Within PBEsol, diffusion of the interstitial O along the Σ5 (310)[001] symmetric tilt grain boundary in CsCl-type IrAl (remark: not checked against measurements) is found to have a defect segregation energy, E_seg, from the IrAl bulk to the boundary (negative for attraction) of -2.92 eV.